| compound | space group | case | functional | remark | result |
|---|---|---|---|---|---|
| CaBi(10-10) | P6_3/mmc, no. 194 | 16.8 Å film | LDA | doubtful: it includes the strain energy of another functional's geometry | surface energy 0.61 J/m² |
| Sc2CoAl3 | P6_3/mmc, no. 194 | Co_Sc×, 36-atom cell | HSE06 | - | spin polarisation near the Fermi level 4.20 %; largest spin moment on one atom 1.982 μB |
| Y4HfN5 | I4/m, no. 87 | - | HSE12s | - | theoretical band gap 0.00 eV |
| Ca2Ir2Al3 | C2/m, no. 12 | - | HSE06 | doubtful: it includes the strain energy of another functional's geometry | formation energy -0.77 eV per atom |